{"formula": "Pt₂HgS₃", "sg": "P3̄m1", "xc": "LAK", "remark": "doubtful: it includes the strain energy of another functional's geometry", "heat of formation [eV/atom]": -0.42}
{"formula": "rock-salt YP", "sg": "Fm-3m", "xc": "PBEsol", "electronic DOS in a window of about ±0.2 eV centered on the Fermi energy [states/eV per atom]": 0.114, "direction-averaged ωp [eV]": 2.429, "orientationally averaged ρλ figure of merit [10⁻¹⁶ Ω m²]": 57.73}